| formula | symmetry | case | lab value | method | remark | total magnetic moment per atom [Bohr magnetons per atom] |
|---|---|---|---|---|---|---|
| RbRuO3 | P21/c | on the lattice of KRuO3 | - | HSE06 | doubtful | 0.20 |
| YMn3Ga9 | C2/m, no. 12 | fixed YMn3Al9 cell | - | PBEsol | - | 0.04 |
| NaCrS2 | P-3m1, no. 164 | fixed NaRhS2 cell | - | r2SCAN-L | - | 0.75 |
| VWS2Se2 | P-3m1, no. 164 | - | - | HSE06+D3(BJ) | - | 0.16 |
| V3Se2Te4 | P3m1, no. 156 | fixed Mo3Se2Te4 cell | - | r2SCAN+D3(BJ) | - | 0.34 |
| Ti2CrCoPt2Al2 | P4mm, no. 99 | - | - | r2SCAN | doubtful | 0.15 |
| FeIr3Ga2 | P4/mmm, no. 123 | - | - | WC | - | 0.66 |
| CaNiO2 | P4/mmm, no. 123 | - | - | LDA (VWN) | doubtful | 0.11 |
| CrPt5 | Cmmm, no. 65 | - | - | r2SCAN | - | 0.52 |
| K4NiP2 | R-3m, no. 166 | - | - | r2SCAN | not the ground state | 0.29 |
| RbMgCrCl6 | P312 | on the lattice of RbMgCrBr6 | - | PBEsol | - | 0.33 |
| MgVS2 | C2/m | - | - | HSE06 | - | 0.00 |
| Y2PdMn3Ga4 | P-4m2 | - | - | HSE12 | - | 1.27 |
| MnPt | Pmma, no. 51 | - | - | r2SCAN | - | 0.00 |
| Co4Ni4N | I4/mmm, no. 139 | [001] axis strained uniaxially by +1.2% | - | PBEsol | - | 0.83 |
| NbMoCo | P3m1, no. 156 | - | - | r2SCAN | - | 0.49 |
| Fe3Au5 | P2/m, no. 10 | - | - | PBEsol | not the ground state | 0.00 |
| Ru3Co2 | I4/mmm, no. 139 | - | - | HSEsol | - | 1.17 |
| Ru3Co | Immm, no. 71 | fixed Fe3Co cell | - | r2SCAN | - | 0.71 |
| Ti2CrIr2CuGa2 | P-4m2 | - | - | LDA | - | 0.12 |
| FePtSe | P-3m1 | on the lattice of FeNiSe | - | rev-vdW-DF2 | - | 0.48 |
| SrMnP | P4/nmm, no. 129 | - | - | LDA | - | 0.45 |
| cubic perovskite TlNiF3 | Pm-3m | +2% biaxial strain in the (110) plane | unstrained TlNiF3 (6H, P63/mmc): saturation moment per atom 0.084 μB (77 K) | r2SCAN | - | 0.00 |
| CaFe2B2 | I4/mmm, no. 139 | - | - | PBEsol+SOC | - | 0.00 |